DFT results

W2SSe3 [C2/m], sheet, 1 layer; PET-MAD-S 1.6+D3(BJ) (machine-learned potential); cleaving energy 0.4 J/m2
Cs, (110)-oriented slab, thickness: approx. 8 Å; PBE+SOC; E$_{vac}$ − E$_F$ 0.5 eV
Chevrel-phase Mo$_6$TlSe$_8$, bromine dopant on a selenium site (3-fold site), 1 out of 16; DFT (LDA); DOS near E$_F$ (about ±0.4 eV) 0.480 states/eV per atom
Hf4C3N [Cmmm]; DFT-PBEsol; lattice parameter a 6.483 Å; b 9.165 Å; cell length c 3.242 Å
fluorite-type NiSi$_2$, bismuth dopant on a silicon site, x_Bi = 12.5%; DFT (LDA); DOS near E$_F$ (about ±0.4 eV) 0.350 states/eV per atom
In$_4$Al$_2$B$_2$SbAs$_7$ [Amm2, #38]; DFT (LDA); formation energy from the elements 0.0 eV per atom
TiMoAl$_6$ [C2/m, #12]; DFT-PBEsol; DOS near E$_F$ (about ±0.4 eV) 0.309 states/eV per atom
spinel CdGa2O4 [Fd-3m]; GFN1-xTB (tight binding); volume per atom 12 Å³ per atom
TiWMoNi [F-43m, #216], (110) surface, 8.7 Å thick film; DFT-PBE; E$_{vac}$ − E$_F$ 4.6 eV
BiSbTe$_3$ [C2/m, #12], 2D sheet, number of layers: 2; r2SCAN+D3(BJ); electron affinity χ 4.3 eV
ZrTiC$_2$ [R-3m, #166], (11-20) surface, 8.0 Å thick film; PET-OMAD-S (machine-learned potential); surface energy γ 3.5 J/m2
GaSb-I, (110) surface, 17.1 Å thick film; DFT-PBEsol (remark: doubtful: it includes the strain energy of another functional's geometry); surface energy γ 0.6 J/m2
In$_3$NPAs [Imm2, #44]; SevenNet-0 (machine-learned potential); Debye temperature from elastic constants 213.6 K
MgCdZn$_2$O$_4$ [P3m1, #156]; DFT-PBEsol; formation energy from the elements -1.6 eV per atom
rutile (TiO$_2$), (100) surface, 11.5 Å thick film; DFT-PBEsol; avg. NN distance r$_{NN}$ 1.876 Å; height difference between the highest and lowest nuclei in the film 11.09 Å; shortest interatomic distance 1.838 Å
Ti2InN [P63/mmc], Zn substituting for In, 25% Zn; PBE+rVV10L; DOS near E$_F$ (about ±0.4 eV) 0.490 states/eV per atom
chloromagnesite (MgCl$_2$), 2D sheet, layer number N = 1; PBE+D3(BJ); hole effective mass (harmonic mean over directions) 0.948 m_e
Sb2SSeTe [Pm], sheet, 2 layers; r2SCAN+D3(BJ) (remark: doubtful); electron affinity χ 4.3 eV
alpha-NaCoO$_2$, (11-20) surface, 8.7 Å thick film; DFT (r2SCAN); E$_{vac}$ − E$_{VBM}$ 3.7 eV
Ir2P [Fm-3m], (111) surface, 16.1 Å film; RPBE; E$_{vac}$ − E$_F$ 4.2 eV
PdTe$_2$, (10-10)-oriented slab, thickness: approx. 10 Å; DFT (LDA) (remark: doubtful); DOS near E$_F$ (about ±0.2 eV) 0.290 states/eV per atom
SnCdTe$_2$ [R-3m, #166], (11-20) surface, 4.4 Å thick film; DFT-PBEsol; electron affinity χ 4.2 eV
MoSeTe, sheet; DFT (LDA) (remark: doubtful); electron affinity χ 5.1 eV
CdHgTe$_2$ [Pmn2$_1$, #31], (100) surface, 4.6 Å thick film; TPSS; electron affinity χ 3.3 eV
W3Mo2Si10 [C2/m]; DFT (r2SCAN); lattice parameter a 19.77 Å; b 4.540 Å; cell length c 4.517 Å
GeSb$_2$Te$_4$ [R3m, #160], indium dopant on a germanium site, 1 out of 4; rev-vdW-DF2; lattice parameter a 4.292 Å; cell length c 41.34 Å; average distance from the dopant site to its 3 nearest neighbors 2.965 Å; ΔV/V (per-atom volumes) 0.763 %
Pt$_2$CdGa$_3$ [Pn-3m, #224]; DFT-PBEsol; volume per atom 18 Å³ per atom
2H-TaS$_2$ [P6$_3$/mmc, #194], 2D sheet, number of layers: 3; PBE+D3(BJ); cleaving energy 0.6 J/m2
MgCdSTe [R3m], (11-20) surface, 8.6 Å film; RPBE+D3; E$_{vac}$ − E$_{VBM}$ 5.7 eV
Sc$_2$AlN$_3$, (10-10)-oriented slab, around 8 Å thick, {211} surface in the parent cubic setting, substitutional Lu on the outermost Sc sites; RPBE; electron affinity χ 2.7 eV
Hf$_6$In$_5$ [P6$_3$/mmc, #194]; DFT-PBE; calculated band gap 0.0 eV
1T-SnSe2 [P-3m1], sheet, 2 layers; r2SCAN+rVV10; electron affinity χ 5.4 eV [expt.: SnSe2 (P-3m1): electron affinity = 5.18 eV (n-type)]